First-principles data

When tBuNHNH2 adsorbed on α-cristobalite SiO2(101) with 4.9 single silanols per nm² (coverage 0.61 per nm², intact) is calculated with ωB97M-V//r2SCAN+rVV10 (remark: the same calculation in r2SCAN+rVV10 missed its lab check), the adsorption energy E_ads (negative = exothermic) is -0.96 eV.